Computed values

r2SCAN meta-GGA predicts that Te substituting for Se in YScSe2 (R-3m) (1 in 14) has a substitutional energy of 1.2 eV. HSE06 hybrid DFT predicts that the point defect Sn_Bi in Pd₉Al₂Bi (P4/mmm) (site fraction 1/4) has a substitutional energy of -1.4 eV. DFT-LDA predicts that the point defect Cu_Ga in wurtzite gallium phosphide (site fraction 1/18) (remark: doubtful: it includes the strain energy of another functional's geometry) has a substitutional energy of 1.7 eV. r2SCAN meta-GGA gives the point defect W_Mn in orthorhombic MnAl₆ (site fraction 1/4) a substitutional energy of 0.7 eV. BLYP predicts that W substituting for Al (site 1 of 4) in kyanite (Al2SiO5) (P-1) (1 in 8) (remark: doubtful: it includes the strain energy of another functional's geometry) has a substitutional energy of 6.6 eV. GGA-PBEsol gives Pb substituting for Si (next to 6 Hf and 2 Si) in HfSi2 (C2/c) (1 in 20) a substitutional energy of 2.5 eV. PET-OMat-S (machine-learned potential) gives the point defect Ti_Ta (next to 8 Ta) in Ta₈Pt (Fmmm) (site fraction 1/32) a substitutional energy of 0.1 eV. r2SCAN meta-GGA gives the point defect N_S in beta-mercury sulfide (F-43m) (site fraction 1/16) a substitutional energy of 3.7 eV. GGA-PBEsol gives the point defect Ni_Zn in Ti₂RuZn (P4/mmm) (site fraction 1/8) a substitutional energy of 0.0 eV. GGA-PBEsol gives C substituting for N in Al2NP (P-4m2) (1 in 8) a substitutional energy of 2.8 eV. SevenNet-l3i5 (machine-learned potential) predicts that the point defect Br_I (2-fold site) in Cs₂CaI₄ (I4/mmm) (site fraction 1/20) has a substitutional energy of -0.4 eV. vdW-DF-C09 gives the point defect Sn_Ge in La₂Ir₄GeAs₃ (P-4m2) (site fraction 1/4) (remark: doubtful: it includes the strain energy of another functional's geometry) a substitutional energy of 1.0 eV.